Computed values

Compound, Space group, System, Method, Remark, Result
adsorbed N2H4 on Rh(111) with preadsorbed CH2CHCH2 at 3.0 per nm², -, periodic surface cell of 1.01 square nanometres, optB88-vdW//rev-vdW-DF2, the same calculation in rev-vdW-DF2 missed its lab check on clean surfaces, adsorption energy (negative values indicate binding) -1.03 eV; change in E_ads with respect to the pristine surface (positive = less strongly bound) 0.49 eV
Li4Sb4Sr3, #71, "relaxed using the r2SCAN functional, a the shortest axis and c the longest", r2SCAN+SOC, "without dispersion, so weakly bound layers or chains may lie too far apart", "specific Sharvin conductance, (001) plane 0.0214 ×10¹⁵ S/m²; specific Sharvin conductance, (100) plane 0.0484 ×10¹⁵ S/m²; specific Sharvin conductance, (010) plane 0.0798 ×10¹⁵ S/m²; specific Sharvin conductance, (110) plane 0.0613 ×10¹⁵ S/m²; specific Sharvin conductance, (101) plane 0.0468 ×10¹⁵ S/m²; specific Sharvin conductance, (011) plane 0.0732 ×10¹⁵ S/m²"
monoclinic O2Zr, -, "Ti-for-Zr substitution, charge +2, spin 1, about C1 symmetry, nucleus: O with 3 Zr at 2.04 to 2.16 Å, 2.78 Å from the atom with the most spin", DFT-HSE06, "a lower, rearranged state exists", ¹⁷O HFC principal value A_ii (lowest in magnitude) 0.08 MHz; ¹⁷O HFC principal value A_ii (second largest in magnitude) 0.19 MHz; ¹⁷O principal hyperfine coupling constant (largest in magnitude) -7.69 MHz; core correction A_1c to the ¹⁷O Fermi-contact hyperfine coupling 2.12 MHz
AlHf, #63, V_HfV_Al, RPBE, the same calculation in r2SCAN missed its lab check on diffusion in compounds, effective defect formation energy in the stoichiometric compound at 300 °C 4.14 eV
Hf(NH3)Cl2* → Hf(NH2)Cl2* + H* on Hf/N-terminated HfN(100), -, -, rev-vdW-DF2, this method puts whole depositions too far uphill; the program warned about an electronic state, "surface reaction energy ΔE, each adsorbate in its own cell -0.90 eV"
a-InGaZnO4 (cooling rate 270 K/ps), -, "Zn atom (bonded to 4 O at 1.86 to 2.09 Å), pristine, quenched model 7", r2SCAN with semicore states, such values missed their lab check; a learned potential made the glass, ⁶⁷Zn NMR quadrupolar coupling parameter C_Q -27.0 MHz
"H abstraction from adsorbed AlH2(N(CH3)3), giving AlH(N(CH3)3)* + H*, on Al-terminated Al3Ta(110)", -, -, RPBE//rev-vdW-DF2, the saddle is mainly another motion than the bond's breaking; the top lies below the separated reactants or products, "E_TS − E_IS, with the adsorbed reactant as initial state 0.48 eV"
amorphous In-Ga-Zn oxide (In:Ga:Zn = 1:2:1), -, "In atom (bonded to 5 O and 1 H; to 5 O without the defect; 2.13 Å from the defect) at interstitial H (charge -1; as H on metal; nearest metals Ga at 1.7 Å, In at 2.1 Å, In at 2.4 Å, Zn at 2.8 Å and In at 3.0 Å)", LAK on r2SCAN geometries, "such values missed their lab check, which had only other elements; a learned potential made the glass; usually not the lowest form at this charge; includes a lasting rearrangement of the glass; the sign means little, as η is near 1", ¹¹⁵In quadrupolar coupling constant C_Q -217 MHz
Si-N bond-breaking step in wet etching of hydrogen-rich nitride or polysilazane by water alone (cluster model SiH2(NH2)-NHSiH3), -, "microsolvated by 3 additional waters, in pure water, associative channel", DLPNO-CCSD(T)/CBS//B3LYP-D4 plus ωB97M-V/SMD solvation, "this method missed its lab check; in ωB97M-V/SMD it lies below a neighboring minimum, so is no barrier from that side", Gibbs free energy change at 25 °C from the isolated reactants to the third transition state (transfer of hydrogen) 27.8 kJ/mol
amorphous In-Zn oxide (In:Zn = 1:3), -, "O atom (bonded to 2 In and 2 Zn; 2.78 Å from the defect) at an O vacancy (charge 0; the missing O was bonded to 2 In and 2 Zn; nearest metals In at 1.7 Å, Zn at 2.3 Å, In at 2.5 Å, Zn at 2.6 Å and Zn at 3.1 Å)", DFT-r2SCAN, "such values missed their lab check; a learned potential made the glass; it may ionize in a larger cell; includes a lasting rearrangement of the glass; the sign means little, as η is near 1", nuclear quadrupole coupling constant C_Q of ¹⁷O 3.64 MHz; quadrupolar asymmetry parameter η_Q 0.99
cubic BAs, F-43m, "O on As's site, charge -1, 2 unpaired electrons, O relaxed off the site", DFT-PBEsol, "from a small supercell, whose images affect the defect strongly", smallest eigenvalue of the on-site force-constant matrix of O 4.6 eV/Å²; on-site force constant of O along the intermediate principal axis 10.0 eV/Å²; on-site force constant of O along the stiffest direction 37.9 eV/Å²
anatase-phase TiO2 in which 4 Mg and 8 Ta replace Ti atoms in a cell of 12 formula units, -, "lowest-energy arrangement identified, zero stress, space group P-1, ideal anatase cell setting with a ≤ b", DFT (LDA), not checked against measurements, lattice constant a 3.855 Å; unit-cell edge length b 3.869 Å; lattice constant c 9.936 Å; formula unit volume V_fu 37.05 Å³; greatest deviation of any interaxial angle from 90° 0.4 deg